Computed values

r²SCAN+rVV10 gives HfSnBi (No. 129) a field gradient Vzz (Bi) of 16.2 ×10²¹ V/m², a field gradient's asymmetry (Bi) of 0.00, a quadrupole coupling size (Bi) of 165 MHz and a highest NQR line (Bi) of 27.6 MHz. r²SCAN+rVV10 shifted to the HSE06 gap predicts that NaSrAs (No. 62) has a refractive index at 589 nm (along a) of 3.26, a refractive index at 589 nm (along b) of 3.50 and a refractive index at 589 nm (along c) of 3.51.